copper hafnium selenide (Cu₂HfSe₃) in P1̄, No. 2, phosphorus substituting for selenium (next to 3 Cu and 3 Hf), 1/12 substitution by PBEsol => computed electronic gap between occupied and empty levels 0.000 eV
MnFe₆Pt₂Ni intermetallic in P4mm, No. 99 by PET-OMat-S (machine-learned potential) => enthalpy of formation -0.05 eV atom⁻¹
Ge₃Ni₆Pt₂Si₅ in Pm, No. 6, neutral nickel vacancy (site 4 of 6), supercell of 32 atoms by PBEsol => DOS within ~0.4 eV of E_F 0.323 states/eV per atom
C₂NH₈Br in P2₁/m, No. 11, arsenic substituting for nitrogen, 1/4 substitution by LDA => computed widest DOS gap near the Fermi level E_F 4.530 eV, computed electronic gap between occupied and empty levels 4.530 eV
RhCoP in P4/nmm, (100) surface, 14.0 Å film by r2SCAN => DOS within ~0.2 eV of E_F 0.840 states/eV per atom
CaPtP in P213 by r2SCAN => a 6.226 Å, theoretical density 7.325 g/cm3, mean nearest-neighbor separation 2.513 Å, minimum distance between any two atoms 2.301 Å
TaWReS6, Cl substituting for S (next to 1 Re and 2 W) in a sheet, 1 in 30 by r²SCAN+rVV10 (remark: doubtful) => EA 4.52 eV
Fe₆PtNi₂ intermetallic in C2/m, No. 12, (1 0 0) surface plane, 10.5 Å slab by HSE06 => computed band gap 0.00 eV
Pd₅CuAl₆ intermetallic in P2/m, No. 10, neutral oxygen interstitial, 24 atoms per supercell, pure elements as reference by r2SCAN (remark: doubtful: it includes the strain energy of another functional's geometry) => formation enthalpy -1.52 eV
AgBa₂CuF₁₂Ni₂ in C2, No. 5 by PBEsol => theoretical density 4.680 g/cm3, mean nearest-neighbor separation 2.022 Å, a 12.00 Å, b 9.392 Å, lattice parameter c 5.555 Å, angle β between the conventional lattice vectors a and c 116.2 deg
Br₂Cl₃Tl₅ in C2/m, No. 12 by PBEsol => computed widest DOS gap near the Fermi level E_F 1.932 eV, computed electronic gap between occupied and empty levels 1.932 eV
Br₂O₆Sr in Cc, No. 9, sulfur substituting for oxygen (site 6 of 6), 1/24 substitution by HSE06 => computed widest DOS gap near the Fermi level E_F 4.522 eV, computed electronic gap between occupied and empty levels 4.522 eV